formula & symmetry & system & method & hydrogen adatom adsorption energy Ead at a cationic metal or metalloid site [eV] & cation-site OH adsorption energy [eV] & H adsorption energy relative to OH on a metal or metalloid ion [eV] \\
\hline
(010)-oriented vanadium(II) oxide surface & Pmmn, #59 & on: cation, u: V 0 & r²SCAN+U with 0 eV on V & -0.06 & -1.28 & 1.22 \\